Simulation summary

A C atom (bonded to 1 C at 1.64 Å and 3 Si at 1.90 to 1.92 Å; 3.2 Å from the defect's centre; 1.3 Å into the 4H-SiC from the interface at the Si face (0001) of 4H-SiC) at a regular C-C bond with added 2 H (charge +2; 0.1 Å into the 4H-SiC from the interface at the Si face (0001) of 4H-SiC) in a stack of model 4 of SiO2 on polar 4H-SiC surfaces was studied in r2SCAN ΔSCF on HSE06 geometries (remark: atoms' shifts narrowly missed their lab check; one small model of the interface; a bond of the stack has broken; the named bond stays whole, and another breaks), where its core-level C 1s binding-energy shift (relative to the mean line inside the 4H-SiC without the defect) equals 1.41 eV.

Within r2SCAN+rVV10, a lone Ag ad-atom on Ru(10-10) (remark: this method missed its lab check on barriers; the slab's magnetism may be an artefact) is found to have a hopping diffusion barrier in the easiest direction of 0.140 eV and a hopping diffusion barrier in the second easiest direction of 0.674 eV.

Within r2SCAN on r2SCAN+rVV10 geometries, the reaction Si-N + CH3OH → Si-OCH3 + H-N of one molecule with one Si-N bond in amorphous Si2N2O (at one 1.74 Å bond picked for a low product, with the attacked Si bonded to 1 O and 3 N, and the leaving N to 3 Si at angles of 115° and 121° to the bond) (remark: the same calculation in r2SCAN+rVV10 missed its lab check on reaction energies; a learned potential made the glass; the attacked bond doesn't fully break) is found to have a reaction energy (from the free gas and the empty glass, negative if favourable) of -0.36 eV.

A pair made of a substitutional zirconium impurity at the aluminum site and a substitutional oxygen impurity at the nitrogen site in wurtzite AlN (space group P63mc, #186) (charge 0, spin 1, about Cs symmetry, nucleus: N with 4 Al at 1.91 to 1.93 Å and 1 Zr at 2.69 Å, 2.69 Å from the atom with the most spin) was studied in PBEsol on HSE06 geometries (remark: the ground state is unsure), where its isotropic ¹⁴N hyperfine coupling a equals 7.61 MHz, its axial ¹⁴N hyperfine coupling b (A∥ = a + 2b) equals -0.80 MHz, its quadrupole coupling eQVzz/h of ¹⁴N equals 0.87 MHz and its net spin on the atom (in its Voronoi cell) equals 0.091 electrons.

Within LAK on r2SCAN geometries, an In atom (bonded to 5 O; to 6 O without the defect; 2.43 Å from the defect) at an O vacancy holding two H (charge 0; as two H on metals; the missing O was bonded to 3 In and 1 Ga; nearest metals Ga at 1.9 Å, In at 2.3 Å, In at 2.4 Å, In at 2.8 Å and Zn at 3.3 Å) in amorphous InGaZnO4 with a low mass density of 5.53 g cm⁻³ (remark: such values missed their lab check, which had only other elements; a learned potential made the glass; includes a lasting rearrangement of the glass) is found to have a quadrupole coupling C_Q of ¹¹⁵In of -260 MHz.

Zr-site Mo at an ⟨a⟩ edge dislocation of the prismatic slip system in Zr (space group P63/mmc, #194) (Burgers vector 1/3⟨11-20⟩, line along [0001], glide plane (1-100), one defect per 10.2 Å of line) was studied in RPBE on PBEsol geometries (remark: the same calculation in r2SCAN missed its lab check in other metals), where its binding energy to the dislocation (positive if they attract) equals 1.10 eV.

An O atom (bonded to 3 Ga; 3.25 Å from the defect) at interstitial H (charge +1; as a hydroxyl; nearest metals Ga at 2.3 Å, Ga at 2.4 Å, Ga at 2.4 Å, Ga at 2.5 Å and Ga at 2.9 Å) in amorphous Ga2O3 (a-Ga2O3) was studied in HSE06 on r2SCAN geometries (remark: such values missed their lab check; a learned potential made the glass), where its quadrupole coupling C_Q of ¹⁷O equals 4.90 MHz.

Within HISS, Ge dangling bond with two Ge and one O back bonds near the Ge(001)/GeO2 interface (0.9 Å into the Ge from interface 1, total charge 0, reaction: Ge-H + NH3 → Ge-NH2 + H2) (remark: one path at one site in one model; the bonds that change differ from those named; an end point may not be fully relaxed; may include a change elsewhere in the stack; the path dips below its start; not checked against measurements) is found to have a reaction energy (final less initial state) of -0.45 eV.

An O atom (bonded to 2 In and 2 Zn; 2.66 Å from the defect) at interstitial H (charge -1; as H on metal; nearest metals Zn at 1.6 Å, In at 2.6 Å, Zn at 2.7 Å, Ga at 3.1 Å and Zn at 3.1 Å) in amorphous In-Ga-Zn oxide (In:Ga:Zn = 5:1:6) was studied in r²SCAN (remark: such values missed their lab check; a learned potential made the glass; usually not the lowest form at this charge; includes a lasting rearrangement of the glass), where its quadrupole coupling C_Q of ¹⁷O equals 5.56 MHz and its field-gradient asymmetry η equals 0.17.

the oxidation of the Si-C bond in Si(OH)2F-CH3 (a low-k organosilicate cluster model) by HO2⁻ in aqueous solution (3 further explicit waters, etchant at 1 mol/L, multistep oxidation) was studied in DLPNO-CCSD(T)/CBS//B3LYP-D4 plus ωB97M-V/SMD solvation (remark: this method missed its lab check), where its Gibbs energy barrier at 25 °C (largest rise from the reactants or any minimum reached first) equals 104.3 kJ/mol and its log10 of the Eyring rate per bond in s⁻¹ (25 °C, 1 mol/L of etchant) equals -5.5.

the ligand-cation channel of electron-impact ionization of HfCl3(hmds) vapor, giving rearranged hmds⁺, neutral HfCl3 and 2 e⁻ (hmds: bis(trimethylsilyl)amido) was studied in ωB97M-V//ωB97X-D3(BJ) (remark: not checked against measurements), where its thermochemical threshold energy at 0 K equals 10.62 eV.

Within r2SCAN ΔSCF on r2SCAN+rVV10 geometries, an O atom (in C3H9O4Si; bonded to C and Si; accepting an H bond from O) of the adsorbed product of the step O-SiHMe(OEt)* + O3 → O-SiH(OEt)(OOOMe)* (earlier: SiHMe(OEt)2 binds at O-H and loses OEt as EtOH) on α-cristobalite SiO2(101) with 4.9 Q³ silanols/nm² (coverage 0.61 per nm²) (remark: not checked against measurements; the product may have lower forms) is found to have a core-level O 1s binding-energy shift (relative to O bonded to C and Si in gaseous SiHMe(OEt)2) of 0.53 eV, an initial-state part of the O 1s shift (relative to O bonded to C and Si in gaseous SiHMe(OEt)2) of 1.27 eV and a final-state (screening) part of the O 1s shift (relative to O bonded to C and Si in gaseous SiHMe(OEt)2) of -0.74 eV.

Within r2SCAN with HSE06 band edges, an interstitial titanium atom in Al3InP4 (space group P-43m, #215) (an ordered alloy) (remark: a lower state may be missing; less sure for a partly filled d or f shell; the host's gap may be too narrow) is found to have a transition level above valence band (+2/+1) of 0.88 eV and a transition level below conduction band (+2/+1) of 1.52 eV.

Within HSE, As on C's site next to interstitial C in C (space group Fd-3m) (in its lowest form at each charge) (remark: the spin is unsure) is found to have a lowest principal value of the elastic dipole (positive if it expands the crystal) (charge +1, Fermi level at the valence band top) of 43.1 eV, a middle principal value of the elastic dipole (positive if it expands the crystal) (charge +1, Fermi level at the valence band top) of 48.6 eV and a highest principal value of the elastic dipole (positive if it expands the crystal) (charge +1, Fermi level at the valence band top) of 93.1 eV.

Within harmonic transition-state theory on r2SCAN+rVV10//rev-vdW-DF2, the reaction tmm* → CH2CCH2* + CH2* on Hf/N-terminated HfN(100) (tmm: trimethylenemethane) (remark: the same calculation in rev-vdW-DF2 missed its lab check on barriers) is found to have a log10 of the forward rate constant in s⁻¹ (200 °C) of -7.0, a log10 of the forward rate constant in s⁻¹ (300 °C) of -3.4, a log10 of the forward rate constant in s⁻¹ (400 °C) of -0.9 and a log10 of the backward rate constant in s⁻¹ (300 °C, per site at unit coverages) of 6.1.

Within r2SCAN-D4//ωB97X-D3(BJ), the gas-phase ligand-exchange reaction Sb(N(CH3)2)3 + Si2H6 → SbH(N(CH3)2)2 + CH3N(CH3)SiH2SiH3 (remark: not checked against measurements) is found to have a reaction enthalpy at 298 K of -22.3 kJ/mol.

Within r²SCAN, a Zn atom (bonded to 5 O; 3.20 Å from the defect) at interstitial H (charge -1; as H on metal; nearest metals Zn at 1.6 Å, Zn at 1.8 Å, Zn at 3.0 Å, Zn at 3.0 Å and Zn at 3.2 Å) in amorphous GaZnO_x (Ga/Zn = 1/5) (remark: such values missed their lab check; a learned potential made the glass; usually not the lowest form at this charge) is found to have a quadrupole coupling C_Q of ⁶⁷Zn of -10.0 MHz and a field-gradient asymmetry η of 0.61.

Within r2SCAN ΔSCF on r2SCAN+rVV10 geometries, a Cl atom (bonded to Ta, and to Al of the surface; Cl-Ta 2.46 Å, Cl-surface Al 2.59 Å) of intact adsorbed TaCl5 on clean Al(111) (coverage 0.91 per nm²) (remark: its lab check passed, but had no case like this) is found to have a core-level Cl 2p3/2 binding energy (from the Fermi level, calibrated to one measured line) of 198.37 eV.

Within r²SCAN, N on O's site in HfO2 (space group Pca21) (charge +1, at a 3-fold site of O, C1 symmetry, local vibrational mode: the only one) (remark: may lie within the host's longitudinal optical band) is found to have a share of the mode's kinetic energy (on the defect's N) of 0.39 and a share of the mode's kinetic energy (on an O 1.55 Å from the defect's N) of 0.33.

Within DD-PBE0 on HSE06 geometries, W on Ti's site in rutile TiO2 (space group P42/mnm) (charge 0, spin 1, about Cs symmetry, nucleus: Ti with 6 O at 1.99 to 2.06 Å, with the most spin) (remark: hardly checked against measurements for such a metal; the orbital term is left out, and may be large) is found to have an axial ⁴⁷Ti hyperfine coupling b (A∥ = a + 2b) of 5.65 MHz.

the elementary step SiH3CH3* → SiH2CH3* + H* on the Si termination of Mo3Si(110) at 5.9 nm⁻² I precoverage (1.35 nm² cell) was studied in r2SCAN+rVV10//rev-vdW-DF2 (remark: the same calculation in rev-vdW-DF2 missed its lab check on clean surfaces' barriers; the layer rearranges into a higher form than its reference, and a lower one may exist; getting through the layer probably has a higher barrier), where its activation barrier from the adsorbed reactant equals 0.37 eV, its reverse activation barrier from the separately adsorbed products equals 0.22 eV and its energy of the transition state relative to the gas-phase reactant equals 0.14 eV.

An ordered monolayer of the carboxylic acid C7H5F9O2 (R-COOH → RCOO* + ½ H2, R = 1H,1H,2H,2H-perfluorohexyl) on clean Ta(110) (3.26 molecules per nm², 1 per cell) was studied in rev-vdW-DF2 (remark: not checked against measurements), where its work function of the uncoated surface equals 4.99 eV.

N on O's site next to Ti on Mg's site in MgO (space group Fm-3m) (charge -1, spin 1, about C2 symmetry, nucleus: O with 6 Mg at 2.06 to 2.14 Å, 4.71 Å from the atom with the most spin, mean of 2 alike) was studied in HSE, where its isotropic ¹⁷O hyperfine coupling a equals -0.93 MHz, its axial ¹⁷O hyperfine coupling b (A∥ = a + 2b) equals -0.15 MHz, its quadrupole coupling eQVzz/h of ¹⁷O equals 0.45 MHz, its field-gradient asymmetry η equals 0.38, its net spin on the atom (in its Voronoi cell) equals 0.001 electrons and its net p spin on the atom (in its PAW sphere) equals 0.001 electrons.

Within PBEsol on HSE06 geometries, an O dangling bond (backed by one Si) (charge -1; 0.8 Å into the amorphous SiO2 from the interface; nearest its centre are O at 0.0 Å, Si at 1.5 Å and O at 3.0 Å) in a stack of structural model 2 of SiO2 on (111)-oriented Si (remark: atoms' shifts narrowly missed their lab check; one small model of the interface) is found to have an initial-state O 1s binding-energy shift caused by the defect (mean over 2 atoms 3.4 Å from the defect's centre) of -0.39 eV, an initial-state Si 2p binding-energy shift caused by the defect (one atom 3.7 Å from the defect's centre) of -0.34 eV, an initial-state O 1s binding-energy shift caused by the defect (one atom 3.8 Å from the defect's centre, the lower in value of 2 sorts there) of -0.51 eV, an initial-state O 1s binding-energy shift caused by the defect (mean over 2 atoms 3.8 Å from the defect's centre, the higher in value of 2 sorts there) of -0.36 eV, an initial-state Si 2p binding-energy shift caused by the defect (one atom 4.0 Å from the defect's centre) of -0.37 eV and an initial-state O 1s binding-energy shift caused by the defect (one atom 4.1 Å from the defect's centre) of -0.33 eV.